First-principles data

* Ni2 Si2 Th1 (103) (space group I4/mmm), no spin: GGA-PBEsol workfunction 4.02 eV
* Cu6 Ge2 Zn1 (10-10) (space group P-62m): r²SCAN workfunction 4.58 eV
* Co1 Re1 Y1 (103) (space group Imma): r²SCAN workfunction 3.72 eV
* B1 Dy3 Pb1 (310) (space group Pm-3m): GGA-PBEsol workfunction 3.17 eV